Simulation summary

We ran HSEsol on La4Ba4SbAs3 in Amm2 and found that its computed E_g is 0.00 eV.